DFT results

According to HSE06 hybrid DFT, Ca4AlSn3(101) [No. 140] (13.3 Å thin film) has a calculated band gap of 0.0 eV.